Relaxed structures from a DFT study of interstitial O in amorphous Ga-Zn oxide (Ga:Zn = 1:1)

They can include metastable forms and reference structures, such as a clean host or a free molecule. Learned potentials proposed many of the starting structures, and made any amorphous part.

A periodic cell (Ga36O91Zn36), relaxed in r2SCAN:
163
Lattice="12.5286 0 0 0 12.5286 0 0 0 12.5286" pbc="T T T"
Zn 9.087 4.448 0.092
O 8.892 10.163 0.14
O 2.329 2.534 0.279
O 1.495 8.597 0.261
O 4.335 0.508 0.496
O 7.381 1.043 0.46
Ga 2.869 7.321 0.468
Ga 11.825 3.046 0.562
O 3.373 5.387 0.587
O 9.999 2.897 0.783
O 4.341 8.47 0.777
O 0.033 4.791 1.024
O 12.16 10.483 1.01
O 5.638 3.856 1.075
O 11.413 7.621 1.096
Ga 6.894 6.49 1.427
Zn 9.076 1.412 1.632
O 7.972 7.94 1.645
Ga 0.289 8.803 1.613
Ga 7.907 9.785 1.643
Zn 6.292 2.236 1.746
O 8.415 5.387 1.75
Zn 12.019 12.296 1.838
O 12.401 1.925 1.89
Zn 9.731 7.125 1.978
Ga 4.319 4.679 2.145
O 6.152 10.306 2.105
O 10.058 12.4 2.065
O 1.983 6.943 2.222
Ga 4.406 9.655 2.158
Zn 1.769 2.258 2.322
Ga 1.241 5.283 2.417
O 3.248 11.012 2.411
Zn 4.171 0.166 2.483
O 5.456 6.273 2.554
O 2.579 4.076 2.749
O 6.005 0.703 2.929
O 7.95 2.549 2.97
Ga 8.548 4.288 3.308
O 8.634 10.206 3.269
O 3.087 1.417 3.421
Zn 11.239 2.663 3.438
O 0.711 9.09 3.397
O 0.527 12.23 3.458
O 5.12 3.763 3.68
O 10.318 4.29 3.658
Zn 1.797 10.859 3.697
Zn 6.579 11.269 3.724
O 10.359 7.496 3.769
O 4.036 8.695 3.763
Ga 9.676 11.787 3.78
Ga 5.407 7.47 3.957
Zn 2.129 7.803 3.984
O 0.477 5.364 4.114
Ga 7.035 1.499 4.34
Zn 8.805 8.555 4.362
O 10.596 0.996 4.49
O 0.383 2.489 4.522
Ga 3.942 2.556 4.542
O 6.857 8.339 4.55
Zn 11.599 8.963 4.466
O 7.621 5.207 4.628
Zn 11.15 5.869 4.598
O 8.008 12.397 4.61
Ga 12.446 0.719 4.814
O 10.72 10.64 4.82
Ga 5.856 4.814 5.019
Ga 1.182 4.001 5.173
O 4.745 6.295 5.206
O 5.348 1.634 5.412
O 5.59 11.157 5.397
Zn 4.166 9.854 5.492
O 2.397 10.568 5.518
O 2.92 3.631 5.59
O 7.823 2.387 5.845
O 2.237 7.53 5.9
Zn 9.573 1.628 6.091
O 11.952 7.958 6.135
Zn 8.613 5.871 6.242
Zn 4.627 0.013 6.308
O 8.972 7.873 6.288
O 10.5 5.504 6.44
Zn 6.95 8.544 6.429
Zn 7.532 11.78 6.471
O 0.026 12.516 6.512
O 5.549 3.979 6.593
Zn 10.847 11.232 6.61
Ga 3.825 6.996 6.681
O 2.864 0.479 6.828
O 4.666 8.621 6.938
Ga 1.634 11.5 6.922
Ga 6.357 2.344 7.003
O 0.814 4.39 6.951
O 10.899 2.568 7.114
Ga 0.998 8.301 7.063
O 9.36 12.435 7.127
Ga 11.525 4.267 7.32
O 6.868 6.003 7.261
Ga 10.517 7.971 7.291
Zn 2.796 4.098 7.485
O 0.539 10.063 7.501
O 6.348 0.523 7.597
O 7.218 10.11 7.551
Zn 11.952 1.247 7.945
O 3.844 5.71 8.004
O 6.853 7.308 7.95
O 10.343 9.838 7.957
Ga 5.599 4.933 8.238
O 3.732 2.63 8.411
Ga 2.485 1.246 8.507
Zn 5.4 9.296 8.571
O 1.384 7.691 8.728
Ga 8.662 9.922 8.693
O 6.365 3.167 8.8
O 1.812 11.922 8.847
Zn 9.482 0.359 9.017
O 0.879 2.026 9.015
O 10.927 7.354 8.965
O 4.875 11.163 8.956
Zn 12.069 10.683 9.057
O 11.647 4.46 9.174
O 8.909 5.397 9.223
Ga 6.428 12.157 9.226
O 11.405 12.498 9.392
Zn 8.238 3.664 9.498
Zn 7.806 6.91 9.616
O 8.115 11.481 9.684
O 9.043 1.971 9.839
Ga 4.905 2.285 9.826
Ga 3.301 11.519 9.833
O 6.009 5.639 9.921
Ga 10.589 5.802 9.888
Zn 2.003 6.348 9.929
Ga 0.45 3.547 10.027
Zn 12.45 8.158 9.987
O 8.455 8.674 10.018
O 3.427 0.889 10.312
O 5.634 8.626 10.348
O 1.999 4.424 10.408
O 6.112 0.956 10.528
Zn 0.007 0.734 10.753
O 12.045 9.864 10.824
Ga 5.125 6.96 10.861
O 0.214 6.51 10.965
O 4.595 3.54 11.13
O 3.342 7.065 11.139
Zn 7.626 9.917 11.217
O 2.998 10.493 11.239
Zn 8.061 1.762 11.38
O 12.201 2.586 11.378
O 7.677 3.733 11.507
O 10.315 5.647 11.741
Zn 4.606 9.629 11.731
Ga 6.045 4.45 11.844
O 6.098 10.895 11.793
Ga 2.964 4.021 11.939
Zn 1.179 10.428 11.976
Ga 2.756 0.882 12.12
O 1.166 12.478 12.054
Ga 5.939 0.08 12.273
O 6.218 6.276 12.281
Zn 10.727 10.022 12.303
Ga 11.903 6.23 12.515

A periodic cell (Ga36O91Zn36), relaxed in HSE06:
163
Lattice="12.5286 0 0 0 12.5286 0 0 0 12.5286" pbc="T T T"
Zn 9.089 4.443 0.093
O 8.901 10.161 0.153
O 2.34 2.528 0.265
O 1.498 8.593 0.274
O 4.33 0.497 0.485
O 7.369 1.039 0.452
Ga 2.874 7.325 0.477
Ga 11.823 3.049 0.569
O 3.374 5.387 0.585
O 10.001 2.888 0.777
O 4.335 8.482 0.778
O 0.036 4.793 1.029
O 12.162 10.481 1.012
O 5.63 3.852 1.068
O 11.421 7.617 1.104
Ga 6.9 6.489 1.417
Zn 9.067 1.406 1.617
O 7.977 7.936 1.635
Ga 0.289 8.806 1.613
Ga 7.91 9.777 1.65
Zn 6.299 2.237 1.743
O 8.409 5.383 1.748
O 12.407 1.94 1.896
Zn 12.009 12.286 1.861
Zn 9.734 7.13 1.986
Ga 4.326 4.688 2.136
O 6.158 10.294 2.107
O 10.055 12.406 2.081
O 1.994 6.936 2.227
Ga 4.415 9.652 2.162
Zn 1.786 2.271 2.29
Ga 1.249 5.282 2.419
O 3.266 11.007 2.431
Zn 4.168 0.171 2.473
O 5.466 6.279 2.546
O 2.588 4.081 2.733
O 6.003 0.705 2.93
O 7.945 2.549 2.968
Ga 8.544 4.284 3.301
O 8.629 10.207 3.27
O 3.091 1.429 3.405
O 0.713 9.087 3.394
Zn 11.247 2.659 3.452
O 0.52 12.223 3.474
O 10.311 4.282 3.639
O 5.12 3.779 3.675
Zn 1.803 10.864 3.705
Zn 6.575 11.278 3.719
O 10.36 7.494 3.776
O 4.053 8.687 3.761
Ga 9.667 11.784 3.786
Ga 5.422 7.465 3.954
Zn 2.141 7.812 3.982
O 0.478 5.341 4.107
Ga 7.033 1.498 4.337
Zn 8.812 8.562 4.374
O 10.593 0.989 4.501
Ga 3.944 2.569 4.519
Zn 11.609 8.958 4.475
O 0.368 2.477 4.552
O 7.624 5.191 4.628
Zn 11.149 5.851 4.587
O 6.868 8.322 4.556
O 8.004 12.398 4.607
Ga 12.437 0.711 4.823
O 10.703 10.629 4.821
Ga 5.862 4.81 5.021
Ga 1.176 3.988 5.176
O 4.768 6.299 5.208
O 5.343 1.647 5.398
O 5.578 11.169 5.389
Zn 4.17 9.849 5.489
O 2.408 10.582 5.526
O 2.917 3.631 5.569
O 7.815 2.376 5.845
O 2.246 7.541 5.905
Zn 9.572 1.628 6.103
Zn 8.629 5.872 6.233
O 11.956 7.972 6.154
Zn 4.613 0.032 6.287
O 8.983 7.872 6.301
O 10.509 5.477 6.425
Zn 6.947 8.527 6.437
Zn 7.511 11.788 6.469
O 0.019 12.503 6.515
O 5.546 3.976 6.59
Zn 10.822 11.24 6.603
Ga 3.834 6.999 6.672
O 2.854 0.481 6.838
O 0.816 4.369 6.949
O 4.678 8.617 6.936
Ga 1.633 11.5 6.927
Ga 6.35 2.345 6.994
O 10.894 2.565 7.135
Ga 1.005 8.3 7.074
O 9.342 12.435 7.132
Ga 11.53 4.259 7.323
O 6.896 5.984 7.28
Ga 10.521 7.992 7.301
Zn 2.817 4.097 7.461
O 0.563 10.058 7.522
O 7.215 10.106 7.541
O 6.329 0.531 7.593
Zn 11.965 1.245 7.944
O 6.858 7.266 7.936
O 3.859 5.708 7.981
O 10.337 9.849 7.962
Ga 5.604 4.932 8.234
O 3.722 2.63 8.417
Ga 2.482 1.247 8.512
Zn 5.396 9.31 8.57
O 1.378 7.68 8.732
Ga 8.652 9.934 8.682
O 6.357 3.167 8.791
O 1.817 11.929 8.847
Zn 9.481 0.362 9.023
O 0.88 2.027 9.029
O 10.914 7.356 8.968
O 4.873 11.169 8.965
Zn 12.074 10.697 9.062
O 11.658 4.47 9.174
Ga 6.416 12.168 9.22
O 8.914 5.402 9.254
O 11.402 12.506 9.394
Zn 8.229 3.671 9.501
Zn 7.808 6.92 9.613
O 8.099 11.488 9.672
O 9.024 1.972 9.834
Ga 4.901 2.294 9.821
Ga 3.298 11.523 9.832
O 5.993 5.63 9.924
Ga 10.597 5.802 9.896
Ga 0.449 3.55 10.032
Zn 1.989 6.356 9.957
Zn 12.442 8.151 9.983
O 8.437 8.694 10.006
O 3.43 0.888 10.306
O 5.614 8.611 10.335
O 1.989 4.428 10.424
O 6.099 0.959 10.524
Zn 0.009 0.751 10.751
O 12.05 9.861 10.818
Ga 5.117 6.953 10.857
O 0.197 6.511 10.972
O 4.593 3.539 11.13
O 3.341 7.061 11.152
Zn 7.651 9.951 11.22
O 3.002 10.493 11.23
Zn 8.03 1.773 11.367
O 12.203 2.599 11.387
O 7.669 3.738 11.512
O 10.321 5.643 11.748
Zn 4.61 9.625 11.719
Ga 6.039 4.453 11.842
O 6.1 10.896 11.792
Ga 2.967 4.023 11.939
Zn 1.185 10.423 11.972
O 1.176 12.478 12.035
Ga 2.759 0.879 12.106
Ga 5.931 0.077 12.264
O 6.214 6.275 12.278
Zn 10.737 10.023 12.301
Ga 11.901 6.226 12.524

A periodic cell (Ga36O91Zn36, charge -1, net moment 1 μB), relaxed in r2SCAN:
163
Lattice="12.5286 0 0 0 12.5286 0 0 0 12.5286" pbc="T T T"
Zn 9.084 4.485 0.135
Ga 11.862 6.213 0.072
O 8.804 10.04 0.091
O 2.338 2.489 0.29
O 4.377 0.487 0.496
O 7.405 1.057 0.52
Ga 11.766 2.961 0.527
Ga 2.98 7.32 0.532
O 10.614 7.707 0.46
O 1.746 8.74 0.479
O 9.89 2.723 0.612
O 3.383 5.358 0.561
O 4.494 8.459 0.817
O 12.522 4.63 0.984
O 5.548 3.804 1.14
O 12.105 10.324 1.127
Ga 6.83 6.463 1.453
Ga 7.854 9.778 1.637
Zn 9.066 1.36 1.788
Zn 6.272 2.214 1.796
O 8.369 5.363 1.76
O 12.335 7.048 1.764
O 7.804 7.939 1.804
Ga 0.468 8.798 1.764
O 12.329 1.844 1.882
Zn 12.016 12.185 1.886
Zn 9.633 7.198 2.033
O 6.134 10.397 2.093
O 10.055 12.335 2.111
Ga 4.184 4.685 2.189
Ga 4.419 9.672 2.183
Zn 1.707 2.306 2.313
Ga 1.094 5.445 2.379
O 2.358 6.851 2.365
O 3.253 11.02 2.445
Zn 4.17 0.177 2.473
O 5.428 6.224 2.609
O 2.415 4.123 2.748
O 5.991 0.709 3.003
O 7.947 2.544 3.016
Ga 8.54 4.293 3.341
O 8.587 10.195 3.274
O 3.064 1.434 3.392
Zn 11.249 2.63 3.452
O 0.53 12.167 3.515
O 10.324 4.264 3.587
O 0.825 9.096 3.564
O 5.051 3.754 3.684
O 10.3 7.511 3.8
O 4.12 8.747 3.821
Zn 1.875 10.867 3.811
Zn 6.592 11.268 3.75
Ga 9.671 11.722 3.822
Ga 5.455 7.479 3.964
O 0.446 5.41 4.134
Zn 2.249 7.79 4.052
Ga 7.043 1.481 4.398
O 10.611 0.954 4.523
O 0.398 2.48 4.512
Zn 8.782 8.595 4.474
Zn 11.638 8.897 4.501
Ga 3.93 2.513 4.558
Zn 11.114 5.857 4.587
O 8.028 12.386 4.646
O 7.622 5.206 4.658
O 6.857 8.334 4.67
Ga 12.466 0.711 4.837
O 10.659 10.534 4.872
Ga 5.837 4.817 4.965
Ga 1.224 4.027 5.097
O 4.761 6.313 5.223
O 5.347 1.656 5.466
O 5.633 11.196 5.455
O 2.944 3.634 5.585
Zn 4.298 9.811 5.591
O 2.535 10.572 5.612
O 7.849 2.37 5.88
O 2.28 7.554 5.969
Zn 9.572 1.545 6.136
O 11.962 7.9 6.192
Zn 4.632 0.024 6.376
O 10.477 5.414 6.414
Zn 8.575 5.803 6.38
O 8.986 7.846 6.401
Zn 7.484 11.685 6.494
O 0.039 12.469 6.522
O 5.654 4.048 6.586
Zn 6.903 8.162 6.594
Zn 10.877 11.181 6.643
Ga 3.84 6.964 6.719
O 2.854 0.499 6.835
O 0.833 4.366 6.892
Ga 6.373 2.368 7.029
O 4.792 8.522 7.04
Ga 1.662 11.477 6.963
O 10.912 2.506 7.13
Ga 1.004 8.26 7.125
O 9.348 12.346 7.162
Ga 11.559 4.209 7.282
O 6.955 6.349 7.425
Ga 10.544 7.921 7.362
Zn 2.794 4.08 7.487
O 7.198 9.934 7.498
O 0.559 10.032 7.522
O 6.39 0.53 7.623
Zn 11.959 1.189 7.974
O 3.866 5.671 8.008
O 10.384 9.787 8.014
Ga 5.701 5.074 8.151
O 3.752 2.614 8.404
Ga 2.5 1.242 8.525
Zn 5.48 9.376 8.625
Ga 8.651 9.858 8.625
O 6.369 3.212 8.79
O 1.359 7.626 8.782
O 4.883 11.211 8.916
O 1.835 11.904 8.86
O 0.889 2.006 8.992
O 10.92 7.258 9.036
Zn 9.479 0.278 9.065
O 11.725 4.447 9.134
O 8.905 5.23 9.105
Zn 12.08 10.597 9.111
Zn 7.743 6.783 9.28
Ga 6.445 12.193 9.277
O 11.423 12.429 9.403
Zn 8.189 3.531 9.552
O 8.099 11.386 9.641
Ga 4.932 2.33 9.815
Ga 10.523 5.654 9.841
O 6.062 5.76 9.846
O 8.346 8.512 9.831
Ga 3.33 11.526 9.848
O 9.078 1.883 9.928
Ga 0.444 3.482 10.048
Zn 2.013 6.345 10.051
Zn 12.427 8.073 10.066
O 3.407 0.889 10.333
O 1.974 4.391 10.43
O 5.676 8.665 10.4
O 6.093 0.997 10.519
Zn 0.02 0.622 10.785
Ga 5.179 6.975 10.889
O 12.076 9.804 10.885
O 4.595 3.588 11.108
Zn 7.566 9.754 11.149
O 0.395 6.631 11.22
O 3.402 7.108 11.18
O 3.023 10.468 11.224
O 12.195 2.469 11.359
O 7.672 3.74 11.547
Zn 8.476 1.866 11.676
O 10.467 5.335 11.659
O 6.123 10.95 11.703
Zn 4.635 9.673 11.793
Ga 2.946 3.985 11.949
Ga 6.026 4.373 11.96
Zn 1.2 10.367 12
Ga 2.773 0.836 12.146
O 1.183 12.407 12.11
Ga 6.003 0.13 12.24
O 6.2 6.208 12.3
Zn 10.702 9.677 12.415

A periodic cell (Ga36O91Zn36, charge -1, net moment 1 μB), relaxed in HSE06:
163
Lattice="12.5286 0 0 0 12.5286 0 0 0 12.5286" pbc="T T T"
Zn 9.095 4.485 0.139
Ga 11.863 6.221 0.06
O 8.794 10.089 0.105
O 2.358 2.489 0.279
O 10.543 7.733 0.324
O 4.38 0.484 0.488
O 7.405 1.053 0.505
Ga 11.777 2.983 0.538
Ga 2.958 7.32 0.53
O 1.703 8.718 0.463
O 9.905 2.72 0.617
O 3.393 5.356 0.575
O 4.456 8.467 0.817
O 0.019 4.66 1
O 5.562 3.785 1.131
O 12.098 10.333 1.115
Ga 6.871 6.471 1.456
Ga 7.864 9.775 1.647
O 12.109 7.128 1.727
Ga 0.436 8.789 1.749
Zn 9.062 1.356 1.782
Zn 6.295 2.2 1.794
O 8.375 5.348 1.76
O 7.858 7.936 1.799
O 12.342 1.879 1.893
Zn 12.003 12.168 1.908
Zn 9.724 7.24 2.017
O 6.138 10.362 2.108
O 10.055 12.343 2.138
Ga 4.231 4.675 2.175
Ga 4.42 9.661 2.191
Zn 1.734 2.289 2.295
O 2.248 6.862 2.326
Ga 1.143 5.37 2.386
Zn 4.178 0.17 2.465
O 3.268 11.01 2.462
O 5.452 6.229 2.594
O 2.475 4.099 2.743
O 6 0.701 3.007
O 7.951 2.539 3.024
Ga 8.542 4.289 3.337
O 8.582 10.197 3.287
O 3.082 1.431 3.386
Zn 11.266 2.631 3.474
O 0.804 9.091 3.545
O 0.533 12.174 3.518
O 10.322 4.255 3.583
O 5.077 3.76 3.684
O 10.293 7.513 3.826
O 4.108 8.719 3.814
Zn 1.867 10.859 3.806
Zn 6.592 11.266 3.752
Ga 9.661 11.722 3.837
Ga 5.45 7.465 3.962
Zn 2.223 7.784 4.037
O 0.452 5.367 4.117
Ga 7.044 1.478 4.401
O 10.61 0.956 4.536
O 0.397 2.462 4.544
Ga 3.938 2.528 4.537
Zn 8.764 8.575 4.468
Zn 11.631 8.898 4.517
Zn 11.114 5.839 4.576
O 7.632 5.192 4.663
O 6.85 8.309 4.67
O 8.024 12.385 4.654
Ga 12.456 0.696 4.846
O 10.67 10.55 4.872
Ga 5.852 4.812 4.976
Ga 1.216 4.003 5.121
O 4.765 6.3 5.217
O 5.616 11.194 5.447
O 5.345 1.668 5.458
O 2.945 3.63 5.572
Zn 4.286 9.805 5.582
O 2.531 10.583 5.611
O 7.843 2.358 5.886
O 2.277 7.554 5.964
Zn 9.573 1.548 6.15
O 11.963 7.912 6.213
Zn 4.626 0.038 6.359
O 10.487 5.395 6.406
Zn 8.588 5.812 6.378
O 8.989 7.846 6.42
Zn 7.469 11.691 6.5
O 0.037 12.462 6.529
O 5.659 4.05 6.592
Zn 6.901 8.158 6.595
Zn 10.854 11.188 6.646
Ga 3.841 6.963 6.702
O 2.853 0.492 6.856
O 0.837 4.348 6.903
Ga 6.368 2.369 7.026
O 4.788 8.516 7.032
Ga 1.662 11.478 6.966
O 10.912 2.507 7.15
Ga 1.01 8.26 7.131
O 9.335 12.35 7.17
Ga 11.562 4.205 7.29
O 6.964 6.347 7.435
Ga 10.546 7.94 7.377
Zn 2.825 4.075 7.472
O 7.192 9.931 7.495
O 0.576 10.029 7.532
O 6.368 0.534 7.622
Zn 11.975 1.193 7.977
O 3.879 5.674 7.988
O 10.373 9.796 8.02
Ga 5.709 5.085 8.153
O 3.748 2.61 8.416
Ga 2.502 1.236 8.54
Zn 5.468 9.373 8.623
Ga 8.639 9.859 8.622
O 6.369 3.216 8.784
O 1.357 7.622 8.781
O 4.874 11.204 8.926
O 1.831 11.902 8.864
O 0.896 2.004 9.017
O 10.91 7.259 9.043
Zn 9.477 0.271 9.078
O 11.738 4.454 9.137
O 8.914 5.232 9.133
Zn 12.099 10.625 9.11
Zn 7.748 6.78 9.294
Ga 6.427 12.194 9.271
O 11.421 12.444 9.41
Zn 8.186 3.531 9.556
O 8.079 11.387 9.63
Ga 4.94 2.342 9.812
Ga 10.535 5.652 9.85
O 8.326 8.526 9.832
Ga 3.321 11.521 9.85
O 9.064 1.878 9.927
O 6.058 5.761 9.852
Ga 0.454 3.493 10.053
Zn 2.015 6.352 10.058
Zn 12.424 8.072 10.066
O 3.409 0.879 10.328
O 1.98 4.397 10.445
O 5.656 8.655 10.397
O 6.079 0.996 10.509
Zn 0.027 0.652 10.785
Ga 5.183 6.972 10.904
O 12.083 9.813 10.866
O 4.608 3.592 11.112
O 0.394 6.63 11.216
O 3.408 7.087 11.194
Zn 7.577 9.786 11.155
O 3.016 10.465 11.221
O 12.207 2.495 11.374
O 7.68 3.747 11.553
Zn 8.496 1.884 11.685
O 10.498 5.304 11.664
O 6.111 10.954 11.702
Zn 4.629 9.669 11.784
Ga 2.962 3.991 11.952
Ga 6.038 4.377 11.964
Zn 1.194 10.369 11.997
Ga 2.781 0.836 12.135
O 1.195 12.416 12.096
Ga 6.001 0.134 12.225
O 6.212 6.209 12.312
Zn 10.696 9.719 12.39

A periodic cell (Ga36O91Zn36, charge -2), relaxed in r2SCAN:
163
Lattice="12.5286 0 0 0 12.5286 0 0 0 12.5286" pbc="T T T"
O 8.809 10.198 0.058
Zn 9.075 4.461 0.163
Ga 11.91 6.205 0.192
O 2.327 2.458 0.263
O 4.373 0.481 0.498
O 7.378 1.064 0.527
Ga 11.769 2.899 0.507
O 3.363 5.344 0.524
O 1.605 8.558 0.479
O 9.883 2.69 0.596
Ga 2.968 7.289 0.594
O 10.993 8.039 0.611
O 4.451 8.476 0.812
O 0.06 4.496 0.896
O 12.196 10.433 1.056
O 5.493 3.823 1.176
Ga 6.899 6.489 1.434
O 7.913 7.973 1.627
Ga 0.16 8.63 1.632
Ga 7.884 9.826 1.595
Zn 9.035 1.356 1.789
Zn 6.231 2.235 1.805
O 8.366 5.349 1.772
O 12.327 1.787 1.884
O 0.02 6.74 1.891
Zn 9.763 7.377 1.919
Zn 12.023 12.209 1.867
O 6.147 10.386 2.083
O 10.044 12.348 2.121
Ga 4.133 4.814 2.221
Ga 4.419 9.685 2.175
Zn 1.712 2.273 2.273
Ga 1.166 5.392 2.443
O 3.23 11.018 2.402
Zn 4.149 0.173 2.482
O 2.685 6.667 2.493
O 5.524 6.261 2.613
O 2.428 4.04 2.734
O 5.975 0.71 2.998
O 7.926 2.551 3.018
O 8.61 10.186 3.245
Ga 8.548 4.301 3.336
O 3.05 1.419 3.41
Zn 11.263 2.606 3.449
O 0.759 9.009 3.432
O 0.494 12.119 3.532
O 10.33 4.231 3.602
O 5.008 3.825 3.699
Zn 1.805 10.767 3.714
Zn 6.585 11.255 3.744
O 10.328 7.503 3.763
O 4.133 8.79 3.824
Ga 9.671 11.721 3.823
Ga 5.455 7.512 3.954
Zn 2.225 7.777 3.992
O 0.483 5.342 4.211
Ga 7.032 1.479 4.392
Zn 8.815 8.589 4.448
O 10.597 0.934 4.541
Ga 3.904 2.557 4.533
Zn 11.658 8.892 4.502
O 0.376 2.44 4.554
Zn 11.144 5.84 4.553
O 6.886 8.342 4.643
O 8.009 12.371 4.633
O 7.645 5.201 4.673
Ga 12.454 0.672 4.844
O 10.645 10.517 4.878
Ga 5.855 4.843 4.964
Ga 1.178 3.967 5.203
O 4.796 6.345 5.229
O 5.335 1.693 5.448
O 5.616 11.207 5.444
O 2.494 10.583 5.543
O 2.915 3.602 5.637
Zn 4.259 9.835 5.585
O 7.842 2.354 5.879
O 2.279 7.574 5.944
Zn 9.574 1.56 6.142
O 11.966 7.894 6.189
Zn 4.622 0.056 6.339
O 10.485 5.422 6.411
Zn 8.596 5.829 6.357
O 9.001 7.865 6.374
Zn 7.464 11.695 6.489
O 0.021 12.458 6.539
O 5.671 4.071 6.587
Zn 6.916 8.169 6.573
Zn 10.849 11.193 6.642
Ga 3.834 6.978 6.699
O 2.852 0.478 6.851
Ga 1.658 11.467 6.933
Ga 6.368 2.383 7.026
O 0.81 4.333 6.994
O 4.791 8.536 7.02
Ga 1.006 8.236 7.129
O 10.885 2.526 7.167
O 9.319 12.357 7.157
Ga 11.515 4.238 7.36
O 7.005 6.366 7.443
Ga 10.546 7.936 7.359
Zn 2.801 4.087 7.539
O 7.193 9.938 7.487
O 0.576 10.014 7.496
O 6.348 0.537 7.617
Zn 11.968 1.21 7.971
O 3.884 5.686 7.989
O 10.378 9.804 8.001
Ga 5.726 5.105 8.143
O 3.777 2.6 8.409
Ga 2.519 1.223 8.542
Zn 5.478 9.36 8.619
Ga 8.649 9.879 8.616
O 6.405 3.232 8.787
O 1.361 7.626 8.797
O 4.856 11.185 8.933
O 1.809 11.876 8.855
O 0.909 2.001 8.985
O 10.931 7.298 9.028
Zn 9.465 0.304 9.057
Zn 12.14 10.63 9.08
O 11.673 4.432 9.216
O 8.982 5.289 9.26
Zn 7.776 6.791 9.327
Ga 6.407 12.189 9.268
O 11.405 12.435 9.376
Zn 8.224 3.592 9.589
O 8.075 11.407 9.623
Ga 4.976 2.353 9.806
O 6.063 5.775 9.84
O 8.336 8.552 9.838
O 9.049 1.898 9.926
Ga 3.288 11.48 9.861
Ga 10.627 5.755 10.002
Ga 0.435 3.457 10.061
Zn 1.943 6.345 10.112
Zn 12.424 8.119 10.083
O 3.414 0.847 10.316
O 1.97 4.375 10.421
O 5.65 8.643 10.389
O 6.092 0.997 10.517
Zn 0.024 0.572 10.767
O 12.11 9.857 10.847
Ga 5.141 6.956 10.886
O 4.597 3.58 11.113
O 0.171 6.499 11.094
Zn 7.576 9.803 11.142
O 3.366 7.109 11.193
O 2.987 10.425 11.246
O 12.157 2.405 11.326
O 7.644 3.731 11.581
Zn 8.45 1.859 11.673
O 6.096 10.948 11.691
O 10.358 5.555 11.836
Zn 4.624 9.649 11.774
Ga 2.933 3.959 11.946
Ga 6.003 4.37 12.015
Ga 2.783 0.817 12.123
Zn 1.2 10.344 12.109
O 1.205 12.401 12.08
Ga 5.994 0.126 12.239
O 6.171 6.212 12.312
Zn 10.708 9.83 12.351
